| Crystal | Case | Functional | Remark | ZPE-uncorrected reaction energy (electronic energies only) [eV] | ΔrG at 200 °C, pi = 1 bar for every gas [eV] | ΔrG at 300 °C, pi = 1 bar for every gas [eV] | ΔrG at 400 °C, pi = 1 bar for every gas [eV] |
|---|---|---|---|---|---|---|---|
| reaction MoCp2Cl2(g) + 10/9 O3(g) → Mo(s) + 4/3 CpH(g) + 10/3 CO(g) + 2 HCl(g) | - | rev-vdW-DF2 | this method missed its lab check, putting depositions too far uphill | -3.17 | -7.07 | -7.79 | -8.51 |
| the reaction Ni(iPr-dad)2(g) + 25/2 O2(g) → Ni(s) + 12 CO2(g) + 4 HCN(g) + 13 H2(g) + H2O(g) | iPr-dad: 1,4-diisopropyl-1,4-diazabutadiene | r2SCAN+rVV10//rev-vdW-DF2 | this method missed its lab check, putting depositions too far uphill | -37.74 | -50.68 | -52.84 | -55.04 |
| Pt(CH2CHCH2)2(gas) + H2O2(gas) → Pt(solid) + 2 CH2CCH2(gas) + 2 H2O(gas) | - | rev-vdW-DF2 | this method missed its lab check, putting depositions too far uphill | -1.62 | -3.36 | -3.69 | -4.01 |
| reaction 2 Ni(acac)2(g) + 7 AlI3(g) + 13/2 H2(g) → Ni2Al3(s) + 4 Al(acac)I2(g) + 13 HI(g) | acac: acetylacetonate | RPBE//rev-vdW-DF2 | this method missed its lab check, putting depositions too far uphill | 0.13 | -0.97 | -1.15 | -1.33 |
| reaction 31 Ni(Me-amd)2(g) + 12 SiHCl3(g) → Ni31Si12(s) + 62 CH3NC(CH3)NCH2(g) + 19 H2(g) + 36 HCl(g) | Me-amd: N,N'-dimethylacetamidinate | optB88-vdW//rev-vdW-DF2 | this method missed its lab check, putting depositions too far uphill | 66.76 | 5.21 | -5.55 | -16.34 |
| reaction 29 NiSi(s) + Ni(EtCp)2(g) → 15 Ni2Si(s) + 14 SiC(s) + 9 H2(g) | - | r2SCAN+rVV10//rev-vdW-DF2 | this method missed its lab check, putting depositions too far uphill | -5.34 | -11.01 | -11.81 | -12.59 |
| the reaction Co(Me-amd)2(g) + 4 H2O2(g) → Co(s) + 4 CO2(g) + 4 HCN(g) + 11 H2(g) | Me-amd: N,N'-dimethylacetamidinate | r2SCAN+rVV10//rev-vdW-DF2 | this method missed its lab check, putting depositions too far uphill | -2.72 | -13.58 | -15.33 | -17.10 |
| reaction 48/5 Ti5Si3(s) + Ti(N(CH3)2)2Cl2(g) → 36/5 Ti5Si4(s) + TiCl2(s) + 6 TiH2(s) + 4 TiC(s) + 2 TiN(s) | - | optB88-vdW//rev-vdW-DF2 | this method missed its lab check, putting depositions too far uphill | -15.42 | -14.11 | -13.64 | -13.16 |
| the reaction NiCp2(g) + 3 SiH2I2(g) → NiSi2(s) + CpH(g) + 5/2 C2H4(g) + SiI2(g) + 2 I2(g) | - | optB88-vdW//rev-vdW-DF2 | this method missed its lab check, putting depositions too far uphill | 1.66 | 0.27 | -0.07 | -0.40 |
| MoSi2(s) formation via MoI4(g) + 4/3 Si3H8(g) → MoSi2(s) + 2 SiI2(g) + 16/3 H2(g) | - | RPBE//rev-vdW-DF2 | this method missed its lab check, putting depositions too far uphill | -0.59 | -3.42 | -3.94 | -4.47 |
| the reaction 5/2 Zr(N(CH3)2)4(g) + 2 AlCl3(g) → ZrAl2(s) + 3/2 ZrCl4(g) + 10 CH3NCH2(g) + 5 H2(g) | - | optB88-vdW//rev-vdW-DF2 | this method missed its lab check, putting depositions too far uphill | 12.97 | 3.42 | 1.77 | 0.11 |
| the reaction Ti(N(CH3)2)3Cp(g) → TiN(s) + 21/4 C(s) + N2(g) + 23/4 CH4(g) | - | r2SCAN+rVV10//rev-vdW-DF2 | this method missed its lab check, putting depositions too far uphill | -5.66 | -9.63 | -10.35 | -11.06 |
| the reaction 5 Ti(CH3)Cl3(g) + 27 SiHCl3(g) → Ti5Si3(s) + 24 SiCl4(g) + 11 H2(g) + 5 CH4(g) | - | optB88-vdW//rev-vdW-DF2 | this method missed its lab check, putting depositions too far uphill | -1.21 | -2.38 | -2.62 | -2.86 |
| reaction 1/2 [Cu(Me-amd)]2(g) + 3/2 N2O(g) → Cu(s) + CH3NC(CH3)NCO(g) + H2(g) + 3/2 N2(g) + 1/2 H2O(g) | Me-amd: N,N'-dimethylacetamidinate | rev-vdW-DF2 | this method missed its lab check, putting depositions too far uphill | -2.73 | -4.51 | -4.82 | -5.13 |
| reaction Ti(CH3)2Cp2(g) + 10 SiH2Cl2(g) → TiSi(s) + CpH(g) + 2 SiHCl3(g) + 7 SiCl2(g) + 7 CH4(g) | - | optB88-vdW//rev-vdW-DF2 | this method missed its lab check, putting depositions too far uphill | 2.81 | -0.79 | -1.67 | -2.52 |
| reaction Ru(Me-amd)2(CO)2(g) + 1/2 O2(g) → Ru(s) + 2 CH3NC(CH3)NCH2(g) + 2 CO(g) + H2O(g) | Me-amd: N,N'-dimethylacetamidinate | r2SCAN+rVV10//rev-vdW-DF2 | this method missed its lab check, putting depositions too far uphill | 2.57 | -0.26 | -0.79 | -1.31 |